| Crystal | Symmetry | System | Functional | Remark | Top optical phonon [cm-1] |
|---|---|---|---|---|---|
| MgBi4O8 | P-1 | -2% biaxial strain in the (001) plane | HSE06 | without LO-TO splitting | 604 |
| YPd2Al3 | P6/mmm, #191 | +3% biaxial strain in the (10-10) plane | r2SCAN | without LO-TO splitting | 444 |